First-principles data

| Crystal | Case | Method | Remark | Result |
|---|---|---|---|---|
| bilayer of GaSe-type GaInSe2 (Se-Ga-In-Se from the bottom) in AbbA AccA stacking | stacking written from the bottom layer up, anion sites capitalized | rev-vdW-DF2 | not checked against measurements; sensitive to the choice of valence shells | E − E(AbbA BaaB) 73.22 meV per unit cell; vertical separation between the closest atomic planes of neighboring layers 3.804 angstrom |
| bilayer of GaSe-type In2SSe (S-In-In-Se from the bottom) midway between AbbA BaaB and AbbA CbbC stacking | stacking written from the bottom layer up, anion sites capitalized | DFT-LDA | not checked against measurements | E − E(AbbA BaaB) 17.49 meV per unit cell; vertical separation between the closest atomic planes of neighboring layers 3.005 angstrom; electrostatic potential difference (vacuum above minus vacuum below) 356.4 mV |
| bilayer of GaSe-type GaInTe2 (Te-In-Ga-Te from the bottom) on GaSe-type GaInTe2 (Te-Ga-In-Te from the bottom) midway between AbbA BaaB and AbbA CbbC stacking | stacking written from the bottom layer up, anion sites capitalized | optB86b-vdW | not checked against measurements; sensitive to the choice of valence shells | E − E(AbbA BaaB) 20.59 meV per unit cell; vertical separation between the closest atomic planes of neighboring layers 3.448 angstrom |
| bilayer of GaSe-type Ga2SeTe (Se-Ga-Ga-Te from the bottom) in AbbA AccA stacking | stacking written from the bottom layer up, anion sites capitalized | optB86b-vdW | not checked against measurements; sensitive to the choice of valence shells | E − E(AbbA BaaB) 77.82 meV per unit cell; vertical separation between the closest atomic planes of neighboring layers 4.012 angstrom |
| antiparallel bilayer of GaSe-type GaTe with its upper layer shifted 5/12 of the cell's long diagonal from AbbA AccA stacking | sites lettered from the bottom, anions in capitals, AbbA BaaB is at 1/3 | r2SCAN+rVV10 | not checked against measurements | E − E(AbbA BaaB) 9.86 meV per unit cell; vertical separation between the closest atomic planes of neighboring layers 3.639 angstrom |
| bilayer of GaSe-type GaInS2 (S-Ga-In-S from the bottom) in AbbA AccA stacking | stacking written from the bottom layer up, anion sites capitalized | rev-vdW-DF2 | not checked against measurements | E − E(AbbA BaaB) 69.55 meV per unit cell; vertical separation between the closest atomic planes of neighboring layers 3.688 angstrom; electrostatic potential difference (vacuum above minus vacuum below) -607.8 mV |
| antiparallel AbbA CbbC stacking of bilayer GaSe-prototype AlTe | stacking written from the bottom layer up, anion sites capitalized | rev-vdW-DF2 | not checked against measurements; sensitive to the choice of valence shells | E − E(AbbA BaaB) -0.79 meV per unit cell; vertical separation between the closest atomic planes of neighboring layers 3.452 angstrom |
| an antiparallel bilayer of GaSe-type AlS midway between AbbA BaaB and AbbA CbbC stacking | sites lettered from the bottom, anions in capitals | HSE06-D3(BJ) on r2SCAN+rVV10 geometries | not checked against measurements; sensitive to the layer spacing, which this method didn't relax | E − E(AbbA BaaB) 16.42 meV per unit cell |
| an antiparallel bilayer of GaSe-type AlSe midway between AbbA BaaB and AbbA CbbC stacking | sites lettered from the bottom, anions in capitals | rev-vdW-DF2 | not checked against measurements; sensitive to the choice of valence shells | E − E(AbbA BaaB) 12.72 meV per unit cell; vertical separation between the closest atomic planes of neighboring layers 3.380 angstrom |